DFT results

formation of SiCl₃ and HBr from SiHCl₃ and a free Br atom via gas-phase abstraction by ωB97X-D3(BJ) => Br-H distance (new bond, second product) 1.42 Å, second-product Mayer bond order for the newly created Br–H bond 0.99, Hirshfeld charge of the bromine atom in the second product -0.10 e